| compound | symmetry | method | result |
|---|---|---|---|
| TiP | P63/mmc, #194 | r²SCAN | Ti 3d orbital occupancy per atom 2.9; barycentre of the filled part of the Ti 3d band referenced to the Fermi energy -2.62 eV; P 3p orbital occupancy per atom 3.9; barycentre of the filled part of the P 3p band referenced to the Fermi energy -3.71 eV |
| LiLaSn2 | Cmcm, #63 | r²SCAN | Sn 5p orbital occupancy per atom 2.9; barycentre of the filled part of the Sn 5p band referenced to the Fermi energy -2.51 eV |
| Li2AcUF8 | I-4, #82 | r²SCAN+U | U 5f orbital occupancy per atom 3.2; normalized first moment of the occupied U 5f projected density of states about the VBM -0.08 eV; F 2p orbital occupancy per atom 5.5; normalized first moment of the occupied F 2p projected density of states about the VBM -6.73 eV |
| Tl2PbCrCl6 | P-1 | r²SCAN+U+rVV10 | Tl 6s orbital occupancy per atom 2.0; normalized first moment of the occupied Tl 6s projected density of states about the VBM -4.78 eV; Tl 6p orbital occupancy per atom 0.7; Pb 6s orbital occupancy per atom 2.0; normalized first moment of the occupied Pb 6s projected density of states about the VBM -7.50 eV; Pb 6p orbital occupancy per atom 1.3 |
| GdCuAl | P-62m | r²SCAN | Al 3p orbital occupancy per atom 2.4; barycentre of the filled part of the Al 3p band referenced to the Fermi energy -2.50 eV |
| C16H18Cl2O2Sn | P-1 | r²SCAN+rVV10 | C 2p orbital occupancy per atom 2.8; normalized first moment of the occupied C 2p projected density of states about the VBM -4.78 eV; O 2p orbital occupancy per atom 4.1; normalized first moment of the occupied O 2p projected density of states about the VBM -5.12 eV; Cl 3p orbital occupancy per atom 5.5; normalized first moment of the occupied Cl 3p projected density of states about the VBM -2.41 eV |
| Mg7Au2Sn | I4/mmm | r²SCAN | Au 5d orbital occupancy per atom 9.8; barycentre of the filled part of the Au 5d band referenced to the Fermi energy -5.25 eV; Sn 5s orbital occupancy per atom 1.8; barycentre of the filled part of the Sn 5s band referenced to the Fermi energy -7.60 eV; Sn 5p orbital occupancy per atom 4.3; barycentre of the filled part of the Sn 5p band referenced to the Fermi energy -2.70 eV |
| TaRu3 | R-3m, #166 | r²SCAN | Ta 5d orbital occupancy per atom 3.8; barycentre of the filled part of the Ta 5d band referenced to the Fermi energy -2.86 eV; Ru 4d orbital occupancy per atom 7.2; barycentre of the filled part of the Ru 4d band referenced to the Fermi energy -2.70 eV |
| C14H10FNO2 | P21, #4 | r²SCAN+rVV10 | N 2p orbital occupancy per atom 2.9; normalized first moment of the occupied N 2p projected density of states about the VBM -6.17 eV; F 2p orbital occupancy per atom 5.3; normalized first moment of the occupied F 2p projected density of states about the VBM -6.55 eV |
| Ba2PdIrO6 | C2/m, #12 | r²SCAN | O 2p orbital occupancy per atom 4.9; normalized first moment of the occupied O 2p projected density of states about the VBM -3.71 eV |
| Sc3Zr2N4 | R-3m, #166 | r²SCAN | Sc 3d orbital occupancy per atom 1.6; barycentre of the filled part of the Sc 3d band referenced to the Fermi energy -2.86 eV; Zr 4d orbital occupancy per atom 2.4; barycentre of the filled part of the Zr 4d band referenced to the Fermi energy -3.98 eV; N 2p orbital occupancy per atom 4.2; barycentre of the filled part of the N 2p band referenced to the Fermi energy -4.66 eV |
| zircon-type EuVO4 | - | r²SCAN | Eu 5d orbital occupancy per atom 1.1; normalized first moment of the occupied Eu 5d projected density of states about the VBM -2.83 eV; Eu 4f orbital occupancy per atom 6.1; normalized first moment of the occupied Eu 4f projected density of states about the VBM -0.95 eV; V 3d orbital occupancy per atom 2.9; normalized first moment of the occupied V 3d projected density of states about the VBM -3.24 eV |
| C17H11Cl2N3O | P-1, #2 | r²SCAN+rVV10 | N 2p orbital occupancy per atom 3.4; normalized first moment of the occupied N 2p projected density of states about the VBM -4.31 eV; Cl 3p orbital occupancy per atom 5.1; normalized first moment of the occupied Cl 3p projected density of states about the VBM -3.08 eV |
| Li2Hg2TeO6 | C2/m, #12 | r²SCAN | O 2p orbital occupancy per atom 5.1; normalized first moment of the occupied O 2p projected density of states about the VBM -2.18 eV |
| RbK2VF5 | Immm, #71 | r²SCAN+U | F 2p orbital occupancy per atom 5.7; normalized first moment of the occupied F 2p projected density of states about the VBM -5.74 eV |
| Sr2Ag2Sn | C2/c, #15 | r²SCAN | Ag 4d orbital occupancy per atom 9.9; barycentre of the filled part of the Ag 4d band referenced to the Fermi energy -5.20 eV; Sn 5s orbital occupancy per atom 1.7; barycentre of the filled part of the Sn 5s band referenced to the Fermi energy -7.35 eV; Sn 5p orbital occupancy per atom 4.0; barycentre of the filled part of the Sn 5p band referenced to the Fermi energy -1.98 eV |